Calculated properties

When the O_Se-Ta_W associate in 2H-tungsten diselenide (P6₃/mmc) (2H polytype, at the measured lattice, charge -1, atom: Ta with 1 O at 2.08 Å and 5 Se at 2.56 to 2.57 Å, part of the defect) is calculated with PBEsol ΔSCF on r²SCAN geometries (remark: such values missed their lab check, which had only other elements; the frozen core may make Ta's shifts 10 to 20% too large), the Ta 4f BE shift referenced to the tantalum-on-tungsten defect with charge -1 is 0.26 eV. When a C atom (bonded to 3 H and C; one of 2 alike) of intact adsorbed AlMe2(OiPr) on bare m-HfO₂(001) surface (adsorbate coverage of 0.95 per nm²) is calculated with r²SCAN+rVV10 (remark: the surface is metastable, as it has a lower form; at best metastable, as a reacted form is lower; a bond of the surface opens), the bonded C–H distance is 1.09 angstrom, the C–C bond length is 1.51 angstrom and the height relative to the topmost heavy atom of the surface before adsorption is 2.9 angstrom. When gaseous GaH3(C2H4) (name: (ethylene)trihydridogallium) is calculated with G0W0@ωB97X-D3(BJ)//ωB97X-D3(BJ) (remark: not checked against measurements), the ionization energy of occupied level 8, counted from the highest, degenerate levels grouped is 25.5 eV and the ionization energy of occupied level 9, counted from the highest, degenerate levels grouped is 25.7 eV. When the reaction O-H* + ZnMe2 → O-ZnMe* + CH4 (first ligand exchange) on amorphous InGaZnO₄ with 6.9 × 10¹⁴ OH groups/cm² (1.16 nm² surface cell) is calculated with RPBE//r²SCAN+rVV10 (remark: r2SCAN+rVV10 missed its lab check on barriers; one patch of a glass that a learned potential made), the activation energy from the adsorbed state is 0.56 eV, the transition-state energy relative to the separated reactants is 0.82 eV, the reverse barrier from the adsorbed products is 1.41 eV and the largest energy rise from any state to any later state along the reaction coordinate, including product desorption is 0.82 eV. When Cr migration by the vacancy mechanism in Ni3Si (Pm-3m) (on Ni's site, paired with a vacancy of Ni) is calculated with PBEsol on r²SCAN geometries (remark: not checked against measurements; an upper bound; activation energies built on it missed their lab check), the migration barrier in all three dimensions is 1.03 eV and the highest saddle-point energy for solute jumps, relative to the most stable solute–vacancy pair is 0.80 eV. When the reaction Mo((CH3)3CN)2(N(CH3)2)2* → Mo((CH3)3CN)(N(CH3)2)2* + (CH3)3CN* on Mo/Si-terminated tetragonal MoSi2(110) is calculated with RPBE//rev-vdW-DF2 (remark: this method puts whole depositions too far uphill), the Δ_rE for separately adsorbed species is -2.04 eV. When (Zn, Sn)-codoped w-GaN with Zn on 25% and Sn on 25% of cation sites (stress-free, Ga₂₄Zn₁₂Sn₁₂N₄₈ SQS supercell, one configuration) is calculated with r²SCAN+rVV10 (remark: not checked against measurements; the gap is narrow, which makes responses unsure), the piezoelectric coupling coefficient k_t^2 is 2.7 %. We ran r2SCAN on an O atom (bonded to 1 In and 3 Ga; to 3 Ga without the defect; 3.38 Å from the defect) at an O vacancy (charge 0; the missing O was bonded to 1 In and 2 Ga; nearest metals Ga at 1.5 Å, Ga at 1.7 Å, In at 2.3 Å, In at 3.5 Å and In at 3.6 Å) in a-In-Ga-O (cation ratio In:Ga = 1:1) (remark: such values missed their lab check; a learned potential made the glass; the sign means little, as η is near 1) and found that its ¹⁷O C_Q is -3.73 MHz and its EFG asymmetry parameter η is 0.99. We ran r2SCAN on Se on Si's site next to interstitial O in diamond cubic Si (Fd-3m) (in its lowest form at each charge) and found that its lowest principal value of the force dipole tensor at defect charge q = +2, Fermi level at the top of the valence band (positive when it dilates the crystal) is 5.2 eV, its intermediate principal value of the force dipole tensor (elastic dipole, positive for dilation of the crystal) in the +2 charge state, E_F at the valence band top is 6.0 eV and its maximum eigenvalue of the elastic dipole tensor P_ij for q = +2 and E_F = E_VBM (positive = expansive) is 19.9 eV. We ran DD-PBE0 on HSE06 geometries on the Ti_Al-Y_Al associate in aluminum nitride (charge 0, spin 1/2, about Cs symmetry, nucleus: Y with 5 N at 2.16 to 2.90 Å, part of the defect, 3.14 Å from the atom with the most spin) (remark: hardly checked against measurements for such a metal; the isotropic part lacks core polarization) and found that its isotropic part of the ⁸⁹Y hyperfine tensor is 2.02 MHz and its axial component b of the ⁸⁹Y hyperfine tensor (where A∥ = a + 2b) is -0.83 MHz. We ran r2SCAN on an In atom (bonded to 4 O; to 5 O without the defect; 2.80 Å from the defect) at an O vacancy (charge 0; the missing O was bonded to 3 In and 1 Ga; nearest metals In at 1.7 Å, In at 2.3 Å, Ga at 2.5 Å, Ga at 2.8 Å and In at 2.8 Å) in amorphous In-Ga-Zn oxide (In:Ga:Zn = 2:3:1) (remark: not checked against measurements; a learned potential made the glass; with the core hole its sign may differ) and found that its In 1s binding energy shift in the initial-state approximation, relative to the In mean in the pristine film is 0.07 eV and its initial-state In 1s core-level binding energy shift relative to the same atom in the defect-free structure is 0.36 eV. We ran transition-state theory on RPBE with r²SCAN+rVV10's prefactor on a single Nb adatom at an A step (with a square microfacet) of Re(0001) (remark: the same calculation in r2SCAN+rVV10 missed its lab check on barriers; the prefactor is assumed, and may be tenfold off) and found that its step-edge exchange rate per path for adatom descent at 25 °C is 64 s⁻¹, its step-edge exchange rate per path for adatom descent at 100 °C is 8700 s⁻¹, its step-edge exchange rate per path for adatom descent at 250 °C is 2.3e+06 s⁻¹ and its step-edge exchange rate per path for adatom descent at 400 °C is 5.1e+07 s⁻¹. When CH3CH2I adsorbed on Ru(0001) precovered with 1.9 (Cp) per nm² (1.59 nm² cell) is calculated with optB88-vdW//rev-vdW-DF2 (remark: the same calculation in rev-vdW-DF2 missed its lab check on clean surfaces; the clean surface's cell may differ in width), the coverage-induced change in adsorption energy from the clean surface (positive if weaker) is 0.14 eV. When the Ti_Si-Hᵢ associate in 4H-silicon carbide (4H polytype, charge 0, spin 1/2, on the quasi-cubic site of Si, about Cs symmetry, nucleus: Si with 4 C at 1.84 to 1.93 Å, 2.83 Å from the atom with the most spin) is calculated with r²SCAN on HSE06 geometries (remark: this charge is never the stable one), the site spin magnetisation (Voronoi-cell integration) is 0.017 electrons. When Rhᵢ in gallium(III) nitride (charge +2, spin 1/2, about Cs symmetry, nucleus: Ga with 4 N at 1.92 to 1.96 Å, 3.88 Å from the atom with the most spin) is calculated with HSE06 (remark: the isotropic part lacks core polarization), the smallest-magnitude principal value of the ⁶⁹Ga hyperfine tensor is 24.9 MHz, the gallium-69 hyperfine parameter along the principal axis of second-strongest coupling is 25.4 MHz and the principal value of A(⁶⁹Ga) with the greatest magnitude is 37.3 MHz. We ran HSE06 on the Ga_Si-Cuᵢ associate in alpha-quartz silicon dioxide (P3₂21) (charge +1, spin 1/2, about C1 symmetry, nucleus: O with 2 Si at 1.63 to 1.66 Å and 1 Cu at 2.37 Å, 2.37 Å from the atom with the most spin) and found that its site-projected net spin of p character (PAW sphere) is 0.016 electrons.